Simulation summary

[r²SCAN ΔSCF] alpha-quartz silica (P3221), vacancy-Zr pair (VSi–ZrSi), charge 0, atom: O with 1 Si at 1.60 Å and 1 Zr at 2.07 Å, 1.7 Å from the defect (remark: such values missed their lab check): core-level O 1s binding-energy shift (relative to the perfect crystal) = -1.97 eV, initial-state part of the O 1s shift (relative to the perfect crystal) = -1.26 eV, final-state (screening) part of the O 1s shift (relative to the perfect crystal) = -0.71 eV
[r²SCAN ΔSCF on r²SCAN+rVV10 geometries] clean NiAl(110) slab, O atom (in CO; bonded to C) of reacted Cr(CO)6 (split into C5CrO5 (on Al and Ni) and CO (on Ni)), at a coverage of 1.08/nm² (remark: not checked against measurements; other products may be lower): core-level O 1s binding-energy shift (relative to O bonded to C in gaseous Cr(CO)6, after adding the adsorbate-free surface's work function) = -2.76 eV, initial-state part of the O 1s shift (relative to O bonded to C in gaseous Cr(CO)6, after adding the adsorbate-free surface's work function) = -0.20 eV, final-state (screening) part of the O 1s shift (relative to O bonded to C in gaseous Cr(CO)6, after adding the adsorbate-free surface's work function) = -2.56 eV
[r²SCAN ΔSCF on HSE06 geometries] Si4O5N2/Si(001) stack, O atom (bonded to 2 Si at 1.62 to 1.66 Å with an angle of 121°; 3.3 Å from the defect's centre; 1.8 Å into the Si from the interface) at a Si dangling bond (backed by three Si, a model of the Pb1 centre) (charge +1; 1.4 Å into the Si from the interface) in a stack (remark: atoms' shifts narrowly missed their lab check; one small model of the interface; includes this model's interface dipole): core-level O 1s binding-energy shift (relative to the mean line inside the amorphous Si4O5N2 without the defect) = -0.98 eV
[PBEsol ΔSCF on r²SCAN geometries] TiN(001)/a-HfO2/TiN(001) MIM structure, O atom (bonded to 3 Hf at 2.12 to 2.42 Å and 1 Ti at 2.14 Å; 2.5 Å from the defect's centre; 2.2 Å into the amorphous HfO2 from the electrode's outer plane) at an O vacancy (4.3 Å into the amorphous HfO2 from the electrode's outer plane) in a stack (remark: atoms' shifts narrowly missed their lab check; one small model of the interface; the stack has a lower, rebuilt form; the shift's zero is unsure by a few tenths of an eV): core-level O 1s binding-energy shift (relative to the mean line 3 to 5.5 Å from the metal in the amorphous HfO2 without the defect) = -0.31 eV, initial-state part of the O 1s shift (relative to the mean line 3 to 5.5 Å from the metal in the amorphous HfO2 without the defect) = 0.01 eV, final-state (screening) part of the O 1s shift (relative to the mean line 3 to 5.5 Å from the metal in the amorphous HfO2 without the defect) = -0.32 eV